Computed values

According to a mean-field microkinetic model on r2SCAN+rVV10//rev-vdW-DF2 (worse than guessing on published processes), nickel thermal ALD on the Ni(111) surface by alternating NiCl$_{2}$ and SiH(CH$_{3}$)$_{3}$ pulses (doses: 10 Pa for 2 s then 100 Pa for 10 s, with 5 s purges) (remark: this model missed its lab check; growth may be false or begin too cold, as the functionals may put it too far downhill; saturation is unsure, as dense layers rebuild the surface; no growth of Ni, with solid C favoured) has a net growth per cycle (GPC) of Ni at 100 °C of 0.00 atoms/nm², a net growth per cycle (GPC) of Ni at 200 °C of 0.00 atoms/nm², a net growth per cycle (GPC) of Ni at 300 °C of 0.00 atoms/nm² and a net growth per cycle (GPC) of Ni at 400 °C of 0.00 atoms/nm².